| Compound | System | Method | Remark | Result |
|---|---|---|---|---|
| Ir(111)-(2×2) with 0.25 ML of O in fcc sites | Br atom (bonded to 3 Ir of the surface; Br-surface Ir 2.60 to 2.62 Å) of reacted SiBr4 (split into Br2Si (on Ir and O) and 2 × Br (on Ir)), coverage 0.98 per nm² | PBEsol ΔSCF on r2SCAN+rVV10 geometries | not checked against measurements; other products may be lower | Br 3d5/2 binding energy shift relative to Br bonded to Si in gas-phase SiBr4 (work function of the adsorbate-free surface added) -1.65 eV |
| (-111)-oriented monoclinic HfO2 after surface hydroxylation (2.3 × 10¹⁴ terminal and 2.3 × 10¹⁴ bridging OH groups/cm²) | Br atom (bonded to Si, and to Hf of the surface; one of 2 alike) of intact adsorbed SiBr4, coverage 0.76 per nm² | HSE06 ΔSCF on r2SCAN+rVV10 geometries | not checked against measurements; partly dissociated, with a bond stretched by over 18%; at best metastable, as a reacted form is lower | Br 3d5/2 core-level shift (CLS) from the line of Br bound to Si in gas-phase SiBr4 -2.43 eV |
| bare TiN(100) surface | Br atom (bonded to Ti of the surface; one of 2 alike) of reacted Br2 (split into 2 × Br (on Ti)), coverage 0.86 per nm² | PBEsol ΔSCF on r2SCAN+rVV10 geometries | not checked against measurements; other products may be lower | Br 3d5/2 XPS BE shift (ref. Br bonded to Br in Br2 gas, adsorbate-free surface WF added) -6.23 eV |
| GaN(10-10) with one NH2 on each surface Ga atom and one H on each surface N atom | Br atom (no bond to the surface; accepting 5 H bonds from N) of reacted HBr (split into Br (with no bond to the surface) and H (on N)), coverage 1.01 per nm² | PBEsol ΔSCF on r2SCAN+rVV10 geometries | not checked against measurements; other products may be lower | Br 3d5/2 core-level shift (CLS) from the line of Br bound to H in gas-phase HBr -5.41 eV |